DFT results

[DFT (r2SCAN)] AlN in P63mc, Y on Al's site at the inversion domain boundary of the type IDB* on (10-10), charge 0: QTAIM charge of Y in the site adjacent to the fault plane = 1.98 e, dNN(Y), site closest to fault plane = 2.143 Å, Q_Bader(Y), far from the fault = 1.97 e, nearest-neighbor distance of Y far from the fault = 2.152 Å, V_rel (far from the fault) = 12.8 Å^3
[DFT (r2SCAN)] C-type yttrium(III) oxide, fluorine substitutional on oxygen, charge -1, atom: Y with 5 O at 2.25 to 2.35 Å and 1 F at 2.32 Å, 2.2 Å from the defect: Y Bader charge q (ground state) = 2.04 e, Y Bader charge variation ΔQ with respect to the perfect lattice = -0.16 e
[DFT (r2SCAN)] Y atom inserted into amorphous Si₃N₄, charge +1, mean over cells (remark: a learned potential made the glass; the guest binds to a flaw of the glass in some cells): QTAIM charge of Y at the start of migration = 2.05 e, net magnetic moment (spin) before the hop = 0 μB, dNN(Y) in the initial state of migration = 2.27 Å, distortion energy of the amorphous matrix in the initial state of migration = 4.58 eV
[r2SCAN+rVV10] single Y atom on free-standing pristine h-BN monolayer, where it lands: Bader charge of Y = 0.41 e, local magnetic moment on the Y atom from Hirshfeld partitioning = 0.64 μB, spin moment of the whole cell (N↑ − N↓) = 1 μB, d_min(Y–N) = 2.68 Å, d_min(Y–B) = 2.73 Å